Simulation summary

When random substitution of ruthenium by silver in RuAl [Pm-3m] (concentration 6% on the ruthenium sublattice, 2.8 per 100 sites overall) is calculated with PBEsol, the typical distance from Ag to the nearest Ag is 4.69 Å, the typical distance from Ag to the nearest Ru is 2.91 Å, the typical distance from Ag to the nearest Al is 2.65 Å, the typical distance from Ru to the nearest Ru is 2.96 Å, the typical distance from Ru to the nearest Al is 2.55 Å and the typical distance from Al to the nearest Al is 2.91 Å.
We ran rev-vdW-DF2 in Quantum ESPRESSO on VASP's geometries on a parallel bilayer of CdI2-type PbCl2 in AbC AbC stacking (sites labeled bottom to top, uppercase for anions and lowercase for cations) (remark: not checked against measurements) and found that its electrostatic potential step (vacuum above minus below) is 0.0 mV.